amorphous HfO2 with 6.7 OH per nm², reaction O-[C5H10F3Si]* + Hf(NMe2)4 → O-Hf(NMe2)3* + [C5H10F3Si]NMe2 (Hf(NMe2)4 = tetrakis(dimethylamido)hafnium) at a full inhibitor layer of (dimethylamino)dimethyl(3,3,3-trifluoropropyl)silane (bound by SiMe2(C2H4CF3)(NMe2) + H* → SiC5H10F3* + C2H7N; 1.7 per nm²), 1.19 nm² cell, gas at 10 Pa by transition-state theory on r²SCAN+rVV10 (remark: not checked against measurements; an unconfirmed saddle; one patch of a glass that a learned potential made; other bonds change too; with estimated vibrations) -> log10 of net reaction events per site per second at 150 °C, disregarding competing reactions -16.7, log10 of net reaction events per site per second at 250 °C, disregarding competing reactions -15.1, log10 of net reaction events per site per second at 350 °C, disregarding competing reactions -14.0
bare W(110), reaction Hf(NMe2)4 → C8H23HfN4* + H* (by C-H scission; Hf(NMe2)4 = tetrakis(dimethylamido)hafnium) at a full inhibitor layer of phenylphosphonic acid (bound by PhPO3H2 → PC6H6O3* + ½ H2; 2.0 per nm²), 1.48 nm² cell by rev-vdW-DF2//r²SCAN+rVV10 (remark: not checked against measurements; other bonds change too) -> reaction energy before product desorption, relative to the separated reactants -1.49 eV
bare Cu(111), reaction [C5H4N]* + Ru(PhEt)(Et-chd) → [C5H4N]Ru(PhEt)* + Et-chd (Ru(PhEt)(Et-chd) = (1-ethyl-1,4-cyclohexadiene)(ethylbenzene)ruthenium) at a full inhibitor layer of pyridine (bound by pyridine → C5H4N* + ½ H2; 4.7 per nm²), 1.48 nm² cell, gas at 10 Pa by transition-state theory on rev-vdW-DF2//r²SCAN+rVV10 (remark: not checked against measurements; a surface atom is drawn up, over an unknown barrier; from a constrained structure, not a true saddle; the final products' energy is unknown; with estimated vibrations) -> log10 of net reaction events per site per second at 150 °C, disregarding competing reactions -34.8, log10 of net reaction events per site per second at 250 °C, disregarding competing reactions -28.0, log10 of net reaction events per site per second at 350 °C, disregarding competing reactions -23.4
model native oxide of Mo: a-MoO₃, 4.1 OH nm⁻², reaction O-H* + Ru(EtCp)2 → O-Ru(EtCp)* + EtCpH (Ru(EtCp)2 = bis(ethylcyclopentadienyl)ruthenium) at a full inhibitor layer of aniline (bound by aniline + OH* → C6H6N* + H2O; 2.7 per nm²), less one molecule per cell,, 1.46 nm² surface unit cell, gas-phase pressure of 10 Pa by transition-state theory on HSE06-D3(BJ)//r²SCAN+rVV10 (remark: not checked against measurements; an unconfirmed saddle; one patch of a glass that a learned potential made; with estimated vibrations) -> log10 of net reaction events per site per second at 150 °C, disregarding competing reactions -13.0, log10 of net reaction events per site per second at 250 °C, disregarding competing reactions -9.6, log10 of net reaction events per site per second at 350 °C, disregarding competing reactions -7.4
amorphous Al₂O₃ surface with an OH density of 7.2 nm⁻², reaction C10H23OSi* + H2 → C10H24OSi + H* at a full inhibitor layer of (dimethylamino)dimethyl(octyl)silane (bound by SiMe2(nOct)(NMe2) + H* → SiC10H23* + C2H7N; 2.7 per nm²), 1.11 nm² surface unit cell, gas-phase pressure of 10 Pa by transition-state theory on rev-vdW-DF2//r²SCAN+rVV10 (remark: r2SCAN+rVV10 missed its lab check on layers' densities and losses; crowded by its periodic images; includes a surface proton's move; one patch of a glass that a learned potential made; the loss may only thin the layer; the slab has a lower form) -> log10 of net reaction events per site per second at 150 °C, disregarding competing reactions -17.9, log10 of net reaction events per site per second at 250 °C, disregarding competing reactions -13.9, log10 of net reaction events per site per second at 350 °C, disregarding competing reactions -11.2, log10 of net reaction events per site per second at 450 °C, disregarding competing reactions -9.3
amorphous TiO2 with 4.1 OH per nm², carrying the product of O-H* + Ru(EtCp)(NC4H4) → O-Ru(EtCp)* + pyrrole, reaction Ru(EtCp)* + H2 → RuH(EtCp)* + H* (with that H on an atom that held the fragment), 1.46 nm² cell, gas at 10 Pa by transition-state theory on rev-vdW-DF2//r²SCAN+rVV10 (remark: not checked against measurements; one patch of a glass that a learned potential made; the path runs on past a lower product; the product can fall back, so it assumes a further step that takes 1 s; with estimated vibrations) -> log10 of net reaction events per site per second at 150 °C, disregarding competing reactions -20.7, log10 of net reaction events per site per second at 250 °C, disregarding competing reactions -18.7, log10 of net reaction events per site per second at 350 °C, disregarding competing reactions -17.3, log10 of net reaction events per site per second at 450 °C, disregarding competing reactions -16.3
Ru(0001) (clean surface), reaction MoOCl4 → MoOCl3* + Cl*, 1.01 nm² surface unit cell, gas-phase pressure of 10 Pa by transition-state theory on rev-vdW-DF2//r²SCAN+rVV10 (remark: this method missed its lab check on sticking probabilities; a lower, reacted state exists; an upper limit; no saddle was found) -> log10 of net reaction events per site per second at 150 °C, disregarding competing reactions 4.2, log10 of net reaction events per site per second at 250 °C, disregarding competing reactions 4.2, log10 of net reaction events per site per second at 350 °C, disregarding competing reactions 4.1, log10 of net reaction events per site per second at 450 °C, disregarding competing reactions 4.1
amorphous SiO₂ surface with an OH density of 4.1 nm⁻², hydridodimethylaluminium adsorbed on a full inhibitor layer of (dimethylamino)trimethylsilane (bound by SiMe3(NMe2) + H* → SiC3H9* + C2H7N; 2.8 per nm²), 1.45 nm² supercell by transition-state theory on r²SCAN+rVV10 (remark: not checked against measurements; one patch of a glass that a learned potential made; the slab has a lower form; with estimated vibrations) -> activation energy for molecular desorption from the Arrhenius equation at 250 °C 0.77 eV, log10 of the prefactor of molecular desorption in s⁻¹ at 250 °C 19.6, decadic logarithm of the molecular desorption rate constant in s⁻¹ at 150 °C 10.4, decadic logarithm of the molecular desorption rate constant in s⁻¹ at 250 °C 12.2